Cd3BAsO3 (P6_3/mmc) | SOGGA | theoretical VBM–CBM gap 0.00 eV
AlNaS2 (C2/c), lattice fixed to that of InAlS2 | HSE06 | theoretical VBM–CBM gap 3.76 eV